According to r2SCAN+rVV10, the band of the antisymmetric C-H stretch of CH3 bonded to N (the higher in wavenumber of 2 such; 3 modes per cell) at the reacting site after the step Ge-H* + Hf(NMe2)4 → Ge-Hf(NMe2)3* + HNMe2 on H-terminated Ge(111) (one H per surface Ge atom) (slab model with a cell area of 1.2 nm²) (remark: the product may have lower forms) has a mean bond distance of the stretching bonds of 1.092 Å and a Cartesian spring constant between the bonded atoms along the internuclear axis of 29.9 eV/Å².